Simulation summary

| compound | space group | case | theory | remark | result |
|---|---|---|---|---|---|
| YTaN2 | Pnma | neutral Ta vacancy, Ta-rich | r²SCAN | - | formation enthalpy 3.11 eV |
| hexagonal La2O3 | P-3m1 | Al on La's site next to interstitial O | PBE0 | the host may rearrange around Al_La–O_i(+2); the host may rearrange around O_i(+2) | pair binding energy (positive means attraction) for (Al<sub>La</sub>-O<sub>i</sub>)<sup>2+</sup> formed from Al<sub>La</sub><sup>0</sup> + O<sub>i</sub><sup>2+</sup> 0.48 eV |
| AgK<sub>2</sub>As<sub>3</sub>Se<sub>6</sub> | P2<sub>1</sub>/c, No. 14 | Se vacancy, on the 4e position, fractional coordinates 0.09, 0.22, 0.06 | r²SCAN+rVV10 with HSE06 band edges | further charges may be stable | (+/0) CTL above the VBM 0.69 eV; (+/0) CTL below the CBM 1.45 eV |
| ZnO | - | La interstitial migration, +3 charge state | HSE | In r2SCAN a form with the displaced host atom further from the guest, or the host further rearranged, lies up to 0.5 eV below the lowest compact form; this method missed its lab check | activation energy for 3D migration 1.27 eV |
| BaRu2Ge2 | Fddd | (001) surface, ending in half a plane of Ru over BaGe2 | r²SCAN | - | work function Φ 3.30 eV |
| GeAsS | Pnna, No. 52 | S vacancy, under the most favorable growth conditions for the defect | r²SCAN+rVV10 with HSE06 band edges | further charges may be stable | formation energy ΔE<sub>f</sub> with the Fermi level at the center of the bandgap 1.30 eV |
| Ga<sub>5</sub>Rh<sub>3</sub> (001) surface | P-1, No. 2 | top layer half a plane of Ga, then Rh | r²SCAN | - | work function Φ 4.30 eV |
| GeS<sub>2</sub> (001) surface | P4<sub>2</sub>/nmc, No. 137 | top layer S, then Ge | r²SCAN+rVV10 | - | shift of the outer S atoms toward the vacuum, relative to the slab midplane 0.00 Å |